Calculated properties

At the HSE06 level, the S-B pair (S_O–B_Si) in alpha-quartz silicon(IV) oxide (charge +2, spin 1/2, about C1 symmetry, nucleus: O with 1 B at 1.33 Å and 1 Si at 1.65 Å, 2.96 Å from the atom with the most spin) shows an isotropic part of the ¹⁷O hyperfine tensor of -8.01 MHz, a ¹⁷O anisotropic hfi parameter (A∥ − a)/2 of -2.89 MHz, a nuclear quadrupole coupling constant of ¹⁷O of -6.15 MHz, an electric field gradient asymmetry parameter of 0.52, a spin-up minus spin-down electron count in the atom's Voronoi cell of 0.022 electrons and a s-orbital spin population in the atom's PAW sphere of 0.001 electrons.
According to DD-PBE0 on HSE06 geometries, the W-Al pair (W_Hf–Al_Zr) in ordered Hf0.5Zr0.5O2 (Pc, #7) (polar orthorhombic phase, Hf and Zr in alternate (001) planes, charge -3, spin 1, about C1 symmetry, nucleus: Hf with 7 O at 2.07 to 2.22 Å, 3.31 Å from the atom with the most spin) has a spin-up minus spin-down electron count in the atom's Voronoi cell of 0.025 electrons.
At the HISS + transition-state theory with a kT/h prefactor level, a silicon dangling bond with two O back-bonds and one Si back-bond near the SiO2/Si(111) interface (1.4 Å into the amorphous SiO2 from interface 1, total charge 0, reaction: Si-H → H in one of that atom's back bonds) (remark: one path at one site in one model; the bonds that change differ from those named; a lower spin state wasn't relaxed; the same calculation in HSE06 missed its lab check) shows a log10 of the ZPE-corrected forward rate constant in s⁻¹ at 125 °C of -23.9, a log10 of the ZPE-corrected forward rate constant in s⁻¹ at 400 °C of -8.6, a log10(k_rev/s⁻¹) with zero-point energy correction at 125 °C of 2.6 and a log10(k_rev/s⁻¹) with zero-point energy correction at 400 °C of 7.0.
At the ωB97M-V with measured sublimation enthalpies level, the reaction Ni(Me-amd)2(g) + 3 chd(g) → Ni(s) + 3 C6H6(g) + 2 C2H4(g) + 4 HCN(g) + 6 H2(g) (Me-amd: N,N'-dimethylacetamidinate, chd: 1,3-cyclohexadiene) (remark: this method missed its lab check) shows a Δ_rH(298 K) of 4.59 eV.
At the harmonic transition-state theory on rev-vdW-DF2 level, the elementary step CH3C* → CH3* + C* on the Si-terminated HfSi(210) slab (lattice axes b < c < a) (remark: this method missed its lab check on barriers; the surface itself rearranges) shows a log10 of the reverse rate constant in s⁻¹ at 300 °C, per site at unit coverages of 4.2.
At the harmonic transition-state theory on RPBE//rev-vdW-DF2 level, the reaction CHNHC* → CHNC* + H* on Co/Si-terminated CoSi2(110) shows a log10 k_f(200 °C) in s⁻¹ of 7.9, a log10 k_f(300 °C) in s⁻¹ of 8.8, a log10 k_f(400 °C) in s⁻¹ of 9.5 and a log10 of the reverse rate constant in s⁻¹ at 300 °C, per site at unit coverages of 9.5.
According to r2SCAN with semicore states, an O atom (bonded to 1 In and 3 Zn at 1.92 to 2.15 Å) in amorphous In-Zn oxide (In:Zn = 1:3) (defect-free, quenched sample 6) (remark: such values missed their lab check; a learned potential made the glass) has a ¹⁷O quadrupole coupling constant (C_Q) of 0.72 MHz.
According to r2SCAN molecular dynamics, the recoil ejection of Hf from the surface of F-modified a-HfO2 (O → 2 F, 0.8 per nm²), initially bare (kick along the outward normal to the Hf atom, which has 5 Hf-O and 1 Hf-F bonds to the surface and lies 1.08 Å below the highest atom, 1.19 nm² cell at 0 K, one trajectory after a recoil of 19.77 eV, the departing fragment being the kicked atoms with any ligands that hung on them, less any that have broken away) (remark: a learned potential made the glass) has a local magnetic moment of the ejected fragment (atomic spheres) at 109.08 fs of 0.00 Bohr magnetons, a local magnetic moment of the ejected fragment (atomic spheres) at 139.98 fs of 0.00 Bohr magnetons, a local magnetic moment of the ejected fragment (atomic spheres) at 170.22 fs of 0.00 Bohr magnetons, a local magnetic moment of the ejected fragment (atomic spheres) at 207.82 fs of 0.00 Bohr magnetons and a local magnetic moment of the ejected fragment (atomic spheres) at 246.99 fs of 0.00 Bohr magnetons.
At the HSE06 level, the O-S pair (O_i–S_C) in 4H-carborundum (P63mc, #186) (4H polytype, charge +1, spin 1/2, on the quasi-cubic site of C, about C1 symmetry, nucleus: C with 4 Si at 1.87 to 1.89 Å, 2.75 Å from the atom with the most spin) (remark: this charge is never the stable one) shows a ¹³C hyperfine A-tensor eigenvalue closest to zero of 18.9 MHz, a principal ¹³C hyperfine coupling constant of intermediate magnitude of 19.2 MHz, a ¹³C hyperfine principal value A_zz (largest in magnitude) of 32.4 MHz and a part of the ¹³C hyperfine constant a_iso due to core-electron spin polarization of -4.17 MHz.
At the ωB97X-D3(BJ) level, gaseous Rh(CH3)(chd) (chd: 1,3-cyclohexadiene) shows a dipole moment of 2.05 D.
According to G0W0@ωB97X-D3(BJ)//ωB97X-D3(BJ), gaseous In(OEt)3 (name: triethoxoindium) (remark: not checked against measurements) has an electron binding energy of occupied level 2, numbered downward from the highest with degenerate levels taken together of 10.2 eV, an electron binding energy of occupied level 3, numbered downward from the highest with degenerate levels taken together of 10.4 eV, an electron binding energy of occupied level 4, numbered downward from the highest with degenerate levels taken together of 11.1 eV, an electron binding energy of occupied level 5, numbered downward from the highest with degenerate levels taken together of 13.0 eV, an electron binding energy of occupied level 6, numbered downward from the highest with degenerate levels taken together of 13.4 eV and an electron binding energy of occupied level 7, numbered downward from the highest with degenerate levels taken together of 14.1 eV.
According to RPBE//rev-vdW-DF2, CH2 adsorbed on (100)-oriented, Co/Si-terminated CoSi after prior adsorption of 6.8 CH3 per nm² (lateral cell area: 1.17 nm²) (remark: the same calculation in rev-vdW-DF2 missed its lab check on clean surfaces; the layer rearranges into a higher form than its reference, and a lower one may exist) has a formation energy referenced to gas-phase CH4 and H2 of 2.07 eV and a change in adsorption energy relative to the clean surface (positive = weaker binding) of 0.86 eV.